{"compound": "reaction Rh(EtCp)(chd)* → Rh(chd)* + (EtCp)* on Rh(211) precovered with 11.2 H per nm²", "system": "1.78 nm² cell, chd: 1,3-cyclohexadiene", "method": "harmonic transition-state theory on r2SCAN+rVV10//rev-vdW-DF2", "remark": "the same calculation in rev-vdW-DF2 missed its lab check on clean surfaces' barriers; the saddle has no imaginary mode on a rigid slab; an earlier saddle may be higher; the slab's lower magnetic state isn't used; may be too fast, as any rise to the separated fragments isn't counted", "log10 of the forward rate constant in s⁻¹ (200 °C)": 11.4, "log10 of the forward rate constant in s⁻¹ (300 °C)": 11.7, "log10 of the forward rate constant in s⁻¹ (400 °C)": 11.9, "log10 of the reaction probability per collision from the gas (300 °C, if the layer doesn't block it)": 0.0}
{"compound": "the reaction Ir(EtCp)* + H* → Ir* + EtCpH* on Ir(211)", "system": "EtCpH: 1-ethylcyclopentadiene", "method": "harmonic transition-state theory on rev-vdW-DF2", "remark": "this method missed its lab check on barriers; an adsorbate's ring lies on the surface, and has nearly left its metal; the saddle is only one stage's, and another may be higher; DFT didn't follow the whole path", "log10 of the forward rate constant in s⁻¹ (200 °C, per site at unit coverages)": -2.1, "log10 of the forward rate constant in s⁻¹ (300 °C, per site at unit coverages)": 0.6, "log10 of the forward rate constant in s⁻¹ (400 °C, per site at unit coverages)": 2.6}